First-principles data

At the DD-PBE0 on HSE06 geometries level, the Hf<sub>Al</sub>-Hf<sub>Al</sub> associate in wurtzite aluminium nitride (charge +1, spin 1/2, about Cs symmetry, nucleus: Al with 4 N at 1.87 to 1.91 Å, 3.08 Å from the atom with the most spin) (remark: the isotropic part lacks core polarization) shows an isotropic component of the aluminum-27 hyperfine interaction of -6.87 MHz and a ²⁷Al dipolar hyperfine coupling b (A<sub>∥</sub> = a<sub>iso</sub> + 2b) of 3.93 MHz.